Calculated properties

Na<sub>3</sub>Al<sub>2</sub>(PO<sub>4</sub>)<sub>3</sub> in No. 15, gap: G0W0, wavelength: 193, thickness: 500 | r²SCAN with independent particles and G0W0's gap | variation of the optical absorption onset with polarisation: 0.26 eV | abs. coeff. (193 nm): 0.00 per μm | photovoltaic efficiency limit for an absorber thickness of 500 nm: 0.0 % | ion-clamped dielectric constant within the independent-particle approximation (IPA): 2.31 | Abbe number (ν<sub>d</sub>): 118.6